r²SCAN on HSE06 geometries run on hexagonal La₂O₃, yttrium-hydrogen pair (Y_{La}–Hᵢ), charge 0, spin 1/2, about Cs symmetry, nucleus: La with 7 O at 2.36 to 2.76 Å, 4.81 Å from the atom with the most spin, mean of 2 alike (remark: this charge is never the stable one) finished: integrated spin magnetization in the atom's Voronoi volume = 0.004 electrons
PBEsol on HSE06 geometries run on monoclinic O₂Zr, aluminum-silicon pair (Al_{Zr}–Si_{Zr}), charge 0, spin 1/2, about C1 symmetry, nucleus: Si with 4 O at 1.64 to 1.66 Å, part of the defect, 2.89 Å from the atom with the most spin (remark: a lower, rearranged state exists) finished: integrated spin magnetization in the atom's Voronoi volume = -0.003 electrons
r²SCAN on HSE06 geometries run on alpha-Al₂O₃, sodium on the aluminum site (Na_{Al}), charge +1, spin 3/2, about C3 symmetry, nucleus: Al with 6 O at 1.83 to 2.00 Å, 1.86 Å from the atom with the most spin, mean of 3 alike (remark: the ground state is unsure) finished: integrated spin magnetization in the atom's Voronoi volume = -0.004 electrons
hybrid DFT (HSE06) run on wurtzite AlN (P6₃mc), gallium-vacancy pair (Ga_{Al}–V_{N}), charge +2, spin 1/2, about Cs symmetry, nucleus: Al with 4 N at 1.87 to 1.92 Å, 6.35 Å from the atom with the most spin, mean of 2 alike finished: integrated spin magnetization in the atom's Voronoi volume = 0.003 electrons, local s-channel spin population (PAW-sphere projection) = 0.001 electrons, atomic p spin population ρ_p (PAW sphere) = 0.001 electrons
DD-PBE0 on HSE06 geometries run on wurtzite GaN (P6₃mc), zinc-vacancy pair (Zn_{Ga}–V_{Ga}), charge -1, spin 3/2, about C1 symmetry, nucleus: Ga with 4 N at 1.93 to 1.95 Å, 5.16 Å from the atom with the most spin finished: integrated spin magnetization in the atom's Voronoi volume = -0.002 electrons
PBEsol on HSE06 geometries run on zinc-blende GaP (F-43m), Ga on P's site, charge 0, spin 1, about C3v symmetry, nucleus: Ga with 3 P at 2.33 to 2.36 Å and 1 Ga at 2.50 Å, 2.5 Å from the atom with the most spin, mean of 3 alike (remark: the ground state is unsure) finished: integrated spin magnetization in the atom's Voronoi volume = 0.175 electrons
hybrid DFT (HSE06) run on monoclinic HfO₂, sulfur-zirconium pair (S_{O}–Zr_{Hf}), charge -1, spin 1/2, on the O site with 3 Hf at a mean 2.08 Å, about C1 symmetry, nucleus: Hf with 7 O at 2.05 to 2.26 Å, 5.6 Å from the atom with the most spin finished: integrated spin magnetization in the atom's Voronoi volume = 0.002 electrons, d-projected spin magnetization within the atom's PAW sphere = 0.002 electrons
hybrid DFT (HSE06) run on 4H-SiC (P63mc), Cl on C's site next to vanadium (V, which isn't a vacancy) on Si's site, 4H polytype, charge 0, spin 1, on the quasi-cubic site of C and the quasi-cubic site of Si, about Cs symmetry, nucleus: Si with 4 C at 1.84 to 1.93 Å, 2.7 Å from the atom with the most spin, mean of 2 alike finished: integrated spin magnetization in the atom's Voronoi volume = 0.016 electrons, local s-channel spin population (PAW-sphere projection) = 0.004 electrons, atomic p spin population ρ_p (PAW sphere) = 0.001 electrons, d-projected spin magnetization within the atom's PAW sphere = 0.005 electrons
hybrid DFT (HSE06) run on diamond cubic Si, selenium-fluorine pair (Se_{Si}–Fᵢ), charge 0, spin 1/2, about Cs symmetry, nucleus: Si with 4 Si at 2.34 to 2.36 Å, 5.79 Å from the atom with the most spin, mean of 2 alike (remark: probably depends on the cell's size; sensitive to the k-mesh) finished: integrated spin magnetization in the atom's Voronoi volume = 0.004 electrons, local s-channel spin population (PAW-sphere projection) = 0.002 electrons, atomic p spin population ρ_p (PAW sphere) = 0.001 electrons
DD-PBE0 on HSE06 geometries run on rutile GeO2 (P42/mnm), Tc on Ge's site, charge -1, spin 1, about D2h symmetry, nucleus: Tc with 6 O at 2.00 to 2.01 Å, part of the defect and with the most spin finished: integrated spin magnetization in the atom's Voronoi volume = 1.625 electrons
r²SCAN on HSE06 geometries run on sinoite (N₂OSi₂), chromium on the silicon site (Cr_{Si}), charge 0, spin 1, about C1 symmetry, nucleus: Si with 1 O at 1.62 Å and 3 N at 1.72 Å, 3.06 Å from the atom with the most spin finished: integrated spin magnetization in the atom's Voronoi volume = 0.008 electrons
DD-PBE0 on HSE06 geometries run on zincblende GeSi (F-43m), vanadium on the silicon site, an ordered alloy, charge -1, spin 1, about Td symmetry, nucleus: Si with 4 Ge at 2.39 to 2.40 Å, 7.87 Å from the atom with the most spin, mean of 12 alike finished: integrated spin magnetization in the atom's Voronoi volume = -0.003 electrons
r²SCAN on HSE06 geometries run on zinc-blende GaAs (F-43m), Ga on As's site next to interstitial H, charge 0, spin 1/2, about Cs symmetry, nucleus: Ga with 4 As at 2.45 to 2.46 Å, 6.08 Å from the atom with the most spin finished: integrated spin magnetization in the atom's Voronoi volume = 0.022 electrons
r²SCAN on HSE06 geometries run on HfO₄Zr (Pc), fluorine-lanthanum pair (F_{O}–La_{Hf}), polar orthorhombic phase, Hf and Zr in alternate (001) planes, charge -1, spin 1/2, on the O site with 1 Hf and 2 Zr at a mean 2.11 Å, about C1 symmetry, nucleus: La with 7 O at 2.21 to 2.82 Å and 1 F at 2.44 Å, part of the defect, 3.83 Å from the atom with the most spin finished: integrated spin magnetization in the atom's Voronoi volume = 0.004 electrons
PBEsol on HSE06 geometries run on rutile O₂Ti, palladium on the titanium site (Pd_{Ti}), charge -2, spin 1, about D2h symmetry, nucleus: Ti with 6 O at 1.86 to 2.03 Å, 3.53 Å from the atom with the most spin, mean of 4 alike finished: integrated spin magnetization in the atom's Voronoi volume = 0.037 electrons
r²SCAN on HSE06 geometries run on zincblende InP (F-43m), tin-vacancy pair (Sn_{In}–V_{P}), charge +1, spin 1/2, about Cs symmetry, nucleus: P with 4 In at 2.55 to 2.58 Å, 2.55 Å from the atom with the most spin, mean of 2 alike (remark: this charge is never the stable one) finished: integrated spin magnetization in the atom's Voronoi volume = 0.054 electrons